DFT results

Task: estimate the r2SCAN+rVV10 result for a single Al adatom on the Ir(100) surface.
Answer: nearest-neighbor Ir distance at the saddle point of the minimum-barrier hop 2.39 Å, Δz from the clean surface's topmost atom, at the saddle point of the hop with the lowest activation energy 1.98 Å, Bader charge at the saddle point of the lowest-barrier hop 1.31 e and magnitude of the Hirshfeld atomic spin population N↑ − N↓ of the adatom at the easiest hop's saddle point 0.25 μ_B